DFT results

PBEsol gives monoclinic Cu$_3$CoMg$_2$O$_6$ (space group Pm, no. 6) (two-up, one-down spin sequence) a N(E) within ~0.4 eV of E$_F$ of 0.576 states/eV per atom, a spin polarisation in the vicinity of the Fermi level of -11.26 % and a maximum site-projected spin moment of 1.697 μB.